Calculated properties

Task: estimate the RPBE on r2SCAN geometries result for dissolved Y in W (Pm-3n) (remark: the same calculation in r2SCAN missed its lab check on differences between solutes).
Answer: activation energy for vacancy-mediated diffusion at equilibrium, referenced to the most stable site 5.57 eV

Q: What does PBEsol on r2SCAN geometries give for dissolved Fe in Os (P63/mmc) (remark: the same calculation in r2SCAN missed its lab check on differences between solutes)?
A: The activation energy for vacancy-mediated diffusion at equilibrium, referenced to the most stable site is 6.39 eV.

Q: What does optB86b-vdW on r2SCAN geometries give for Ti impurity in cubic aluminium (Fm-3m) (remark: the same calculation in r2SCAN missed its lab check on differences between solutes)?
A: The activation energy for vacancy-mediated diffusion at equilibrium, referenced to the most stable site is 1.96 eV.